{"compound": "tetragonal ZnSiN2 (zinc silicon nitride)", "space_group": "I-42d", "method": "LDA", "remark": "without LO-TO splitting", "maximum zone-center phonon frequency (no LO-TO splitting) [cm-1]": 893}
{"compound": "purple gold (AuAl2)", "method": "optB86b-vdW", "remark": "without LO-TO splitting", "maximum zone-center phonon frequency (no LO-TO splitting) [cm-1]": 259}
{"compound": "monoclinic InAsS3", "space_group": "C2/m", "method": "r2SCAN+D3(BJ)", "remark": "without LO-TO splitting", "maximum zone-center phonon frequency (no LO-TO splitting) [cm-1]": 353}
{"compound": "cubic Rb2LiAlF6", "space_group": "Fm-3m", "method": "GGA-PBEsol", "remark": "without LO-TO splitting", "maximum zone-center phonon frequency (no LO-TO splitting) [cm-1]": 538}
{"compound": "AgCuTl2S4", "space_group": "I-42m", "method": "SevenNet-l3i5 (machine-learned potential)", "remark": "without LO-TO splitting", "maximum zone-center phonon frequency (no LO-TO splitting) [cm-1]": 267}
{"compound": "tetragonal CaZnGa3", "space_group": "I-4m2", "method": "r²SCAN", "remark": "without LO-TO splitting", "maximum zone-center phonon frequency (no LO-TO splitting) [cm-1]": 245}
{"compound": "tetragonal LaPdSi", "space_group": "I41md", "method": "HSE", "remark": "without LO-TO splitting", "maximum zone-center phonon frequency (no LO-TO splitting) [cm-1]": 307}
{"compound": "Mg3Te2S", "space_group": "Cc", "system": "+1.5% biaxial strain in the (001) plane", "method": "r²SCAN", "remark": "without LO-TO splitting", "maximum zone-center phonon frequency (no LO-TO splitting) [cm-1]": 307}
{"compound": "InGa3AsSb3", "space_group": "Cm", "method": "HSE", "remark": "without LO-TO splitting", "maximum zone-center phonon frequency (no LO-TO splitting) [cm-1]": 166}
{"compound": "Co8Sn", "space_group": "I4/mmm", "method": "r²SCAN", "remark": "without LO-TO splitting", "maximum zone-center phonon frequency (no LO-TO splitting) [cm-1]": 286}
{"compound": "tetragonal Bi2S3 (bismuth(III) sulfide)", "space_group": "P-421c", "method": "r²SCAN", "remark": "without LO-TO splitting", "maximum zone-center phonon frequency (no LO-TO splitting) [cm-1]": 318}
{"compound": "tetragonal Bi2OS2", "space_group": "P4/nmm", "system": "(110) in-plane biaxial strain of -3%", "method": "MACE-MPA-0+D3(BJ) (machine-learned potential)", "remark": "without LO-TO splitting", "maximum zone-center phonon frequency (no LO-TO splitting) [cm-1]": 514}
{"compound": "cubic HfRuRhAl", "space_group": "F-43m", "method": "LDA", "remark": "without LO-TO splitting", "maximum zone-center phonon frequency (no LO-TO splitting) [cm-1]": 285}
{"compound": "cubic HfNiCuAl", "space_group": "F-43m", "method": "GGA-PBEsol", "remark": "without LO-TO splitting", "maximum zone-center phonon frequency (no LO-TO splitting) [cm-1]": 274}
{"compound": "rhombohedral Ga4AlN2As3", "space_group": "R3m", "method": "r²SCAN", "remark": "without LO-TO splitting", "maximum zone-center phonon frequency (no LO-TO splitting) [cm-1]": 691}
{"compound": "rhombohedral ordered InAs0.75Sb0.25", "space_group": "R3m", "system": "(0001)-plane biaxial strain: -1.5%, cell clamped out of plane", "method": "PET-OMAD-S (machine-learned potential)", "remark": "without LO-TO splitting", "maximum zone-center phonon frequency (no LO-TO splitting) [cm-1]": 219}